Computed values

1. Ir2Co2RhAl5 (C2/m): PET-OMat-S (machine-learned potential) V/N 12.9 Å³/atom
2. MgRh5P (P4/mmm): MS-B86bl formation energy -0.36 eV per atom
3. KCN5O2 (Cc), (001) biaxial strain, ε∥ = -1.5%, ε⊥ = 0: HSE06 hybrid DFT (remark: doubtful) direction-averaged hole mass mh (harmonic mean) 2.781 m₀
4. SrMg2NiF8 (P2/m): DFT (PBEsol) lowest zone-centre optic mode frequency (negative when imaginary) 37.41 cm⁻¹
5. Pt2Cu7 (P-31m): r2SCAN meta-GGA electronic DOS in a window of about ±0.2 eV centered on the Fermi energy 0.393 states/eV per atom, VRH shear modulus G 60.26 GPa, Hill Young's modulus EH 163.1 GPa, C11 285.3 GPa, C12 149.6 GPa, C13 125.8 GPa
6. CuO (P2_1/c), using the AgO cell parameters: DFT (PBEsol) electronic DOS in a window of about ±0.4 eV centered on the Fermi energy 0.870 states/eV per atom
7. MnGeO4 (C2/m): HSE06 hybrid DFT (remark: doubtful: it includes the strain energy of another functional's geometry) formation energy -1.55 eV per atom
8. CO2-III (Cmce), under an applied pressure of 1 GPa: rVV10 theoretical band gap 6.32 eV
9. Mg3CdZnSeTe4 (Cm): MACE-MPA-0 (machine-learned potential) bulk modulus K 38 GPa
10. Li2BaSiO4 (I-42m), +2% biaxial strain in the (100) plane, other dimensions held: TASK (remark: doubtful) direction-averaged hole mass mh (harmonic mean) 1.370 m₀
11. MgTi2O4 (Cmcm), +3% biaxial strain in the (001) plane: r2SCAN meta-GGA lattice parameter a 2.965 Å, lattice parameter b 9.869 Å, c-axis length 9.723 Å, density 4.297 g cm⁻³, mean NN distance 2.035 Å, minimum distance from Mg to its nearest neighbors 2.089 Å [measured: unstrained MgTi2O4 (spinel, Fd-3m): density 4.05 g/cm³ (pycnometry)]
12. BiSb6As (R3m): HSE06 hybrid DFT theoretical band gap 0.00 eV